DFT results

[DFT (PBEsol)] Y6Bi3TeSe2 (space group C2/m), (010) surface, 19.2 Å film: surface energy = 1.0 J/m²
[DFT (PBEsol)] RuRhAl2 (space group Fm-3m), (110) surface, 6.3 Å film: surface energy = 2.5 J/m²
[r2SCAN+rVV10] Nb5CrMn4 (space group P4/mmm): volume = 14 Å³ per atom
[DFT (PBEsol)] SrCa3Se4 (space group Pm-3m): static dielectric constant = 13
[hybrid DFT (HSE06)] Nb2RuCo3 (space group P63/mmc), (10-10) surface, 4.1 Å film: work function = 4.0 eV
[DFT (PBEsol)] Zr3Ag5 (space group P4/mmm), (110) surface, 4.7 Å film: surface energy = 1.4 J/m²
[DFT (r2SCAN)] Cu3SbSe4 (space group I-42m), Ga substituting for Sb, 1 in 4: density of states within about 0.4 eV of the Fermi level = 0.392 states/eV per atom
[r2SCAN+D3(BJ)+SOC] Ge2SiC (space group Pm), neutral vacant Ge site (site 2 of 6), 24-atom cell, from the pure elements (remark: doubtful: it includes the strain energy of another functional's geometry): formation energy = 0.9 eV
[HSE12s] Ca2ZnO3 (space group Cmc21): theoretical band gap = 4.4 eV
[WC] Al3InSbTe3 (space group Immm): density of states within about 0.4 eV of the Fermi level = 0.335 states/eV per atom
[MACE-MPA-0 (machine-learned potential)] YPt2Ge (space group Pnma), (001) surface, 8.3 Å film: surface energy = 1.3 J/m²
[DFT (PBEsol)] MnAl6 (space group Cmcm), substitutional Si on the Al site (site 2 of 3), 8.33% Si: density of states within about 0.4 eV of the Fermi level = 0.352 states/eV per atom
[SevenNet-l3i5 (machine-learned potential)] Co2Pt3Cu (space group P4/mmm), (101) surface, 10.4 Å film: surface energy = 1.8 J/m²
[MS-PBEl] MgCdS2 (space group Pna21), (100) surface, 7.1 Å film: theoretical smallest direct gap = 2.906 eV
[HISS] Pt2Al (space group Fm-3m), substitutional Ir on the Pt site, 1 in 16: density of states within about 0.4 eV of the Fermi level = 0.258 states/eV per atom
[WC] NiAu7 (space group Fm-3m) (remark: doubtful): density of states within about 0.4 eV of the Fermi level = 0.515 states/eV per atom